First-principles data

According to transition-state theory on HSE06-D3(BJ)//r²SCAN+rVV10, the reaction Ru(tmm)(CO)3 → Ru(tmm)(CO)2* + CO (Ru(tmm)(CO)3 = tricarbonyl(trimethylenemethane)ruthenium) on amorphous HfO2 film surface with an areal OH density of 6.7/nm² (1.19 nm² surface unit cell, gas-phase pressure of 10 Pa) (remark: not checked against measurements; one patch of a glass that a learned potential made; with estimated vibrations) has an Arrhenius desorption energy E_des of the gaseous product, T = 250 °C of 0.28 eV and a log10 k_des (k_des in s⁻¹) for the gaseous product at 250 °C of 11.2. At the transition-state theory on ωB97M-V//r²SCAN+rVV10 level, the reaction O-H* + Ru(EtCp)2 → O-Ru(EtCp)* + EtCpH (Ru(EtCp)2 = bis(ethylcyclopentadienyl)ruthenium) at a full inhibitor layer of butyl(dimethylamino)dimethylsilane (bound by SiMe2(nBu)(NMe2) + H* → SiC6H15* + C2H7N; 2.1 per nm²) on amorphous SiO2 film surface with an areal OH density of 4.1/nm² (1.45 nm² surface unit cell, gas-phase pressure of 10 Pa) (remark: not checked against measurements; one patch of a glass that a learned potential made; the separated products may be too high; the slab has a lower form; with estimated vibrations) shows an Arrhenius desorption energy E_des of the gaseous product, T = 250 °C of 0.78 eV and a log10 k_des (k_des in s⁻¹) for the gaseous product at 250 °C of 10.2. At the transition-state theory on HSE06-D3(BJ)//r²SCAN+rVV10 level, the reaction [C3H4F3S]* + MoO2Cl2 → Cl* + [C3H4F3S]MoO2Cl at a full inhibitor layer of CF3C2H4SH (bound by CF3C2H4SH + NH2* → C3H4SF3* + NH3; 3.4 per nm²) on amorphous Si3N4 with 4.3 NH2 and 4.3 NH per nm² (1.16 nm² cell, gas at 10 Pa) (remark: not checked against measurements; its edge-sharing tetrahedra may be unusually reactive; one patch of a glass that a learned potential made; the slab has a lower form; with estimated vibrations) shows an Arrhenius desorption energy E_des of the gaseous product, T = 400 °C of 0.88 eV and a log10 k_des (k_des in s⁻¹) for the gaseous product at 400 °C of 12.5. At the transition-state theory on r²SCAN+rVV10 level, the reaction [C2H3O2]* + Mo(cht)(CO)3 → [C2H3O2]Mo(cht)(CO)2* + CO (Mo(cht)(CO)3 = tricarbonyl(cycloheptatriene)molybdenum) at a full inhibitor layer of acetic acid (bound by AcOH + OH* → C2H3O2* + H2O; 5.4 per nm²) on amorphous Al2O3 film surface with an areal OH density of 7.2/nm² (1.11 nm² surface unit cell, gas-phase pressure of 10 Pa) (remark: not checked against measurements; one patch of a glass that a learned potential made; the reference layer relaxed to a lower form; the slab has a lower form; with estimated vibrations) shows an Arrhenius desorption energy E_des of the gaseous product, T = 250 °C of 0.23 eV, a log10 A (s⁻¹) for desorption of the gaseous product at 250 °C of 14.3 and a log10 k_des (k_des in s⁻¹) for the gaseous product at 250 °C of 12.1.